| Crystal | Space group | Case | Theory | Remark | Result |
|---|---|---|---|---|---|
| tetragonal PbIrSr | P4/nmm | at 4 GPa | PBEsol+SOC | - | density of states within about 0.2 eV of the Fermi level 0.589 states/eV per atom |
| ScGeBiTe4 | - | 2D form, +0.5% in-plane biaxial strain | HSE06 | - | mean distance to the nearest neighbour 2.957 Å; height between the outermost atoms 10.58 Å; shortest distance from Te to its first shell of neighbours 2.854 Å; longest distance from Te to its first shell of neighbours 3.257 Å |
| monoclinic Sn2CoCu4S7 | C2 | - | rSCAN | not the ground state; doubtful: it includes the strain energy of another functional's geometry | energy of formation -0.5 eV/atom |
| trigonal ordered Hf1.5Ti0.5CS | P-3m1 | under biaxial strain of +2.4% in the (0001) plane | PET-OMAD-S (machine-learned potential) | - | volume 14 Å³/atom |
| cubic ZnPdSc2 | Fm-3m | - | r²SCAN | - | density of states within about 0.2 eV of the Fermi level 0.591 states/eV per atom; mean Fermi velocity 5.357 10⁵ m/s; shear modulus (Hill average) 41.71 GPa; Young's modulus (Hill average) 110.0 GPa; elastic constant C11 141.7 GPa; elastic constant C12 80.59 GPa |
| α-manganese sulphate | - | sheared by +4.5% between the [010] and [100] axes | r²SCAN | - | mean distance to the nearest neighbour 1.577 Å; shortest distance from O to its first shell of neighbours 1.457 Å; longest distance from O to its first shell of neighbours 1.498 Å |
| cubic SnFeCaSrO6 | F-43m | - | LAK | doubtful: it includes the strain energy of another functional's geometry | energy of formation -2.3 eV/atom |
| trigonal MnMgCl6 | P312 | - | HSE06 | - | calculated band gap 1.6 eV |
| trigonal InAl5P2As4 | P3m1 | uniaxial [1-100] strain of +2%, laterally clamped | GW (G0W0@PBE) | - | calculated band gap 1.4 eV |
| La6Sn3N2 | I4/mmm | - | PBEsol | - | energy of formation -1.0 eV/atom |
| cubic PbPdHf | F-43m | - | LDA | - | elastic constant C44 64.55 GPa; Poisson's ratio (Hill average) 0.318; longitudinal speed of sound in a polycrystal 4.039 km/s; transverse speed of sound in a polycrystal 2.086 km/s; elastic Debye temperature 252.5 K |
| monoclinic ordered Ga1.5Al0.5NAs | Pm | under biaxial strain of +1% in the (001) plane | PBEsol | - | density of states within about 0.2 eV of the Fermi level 0.042 states/eV per atom; energy relative to the unstrained cell 1.761 meV/atom; mean in-plane stress, positive in tension 1.807 GPa |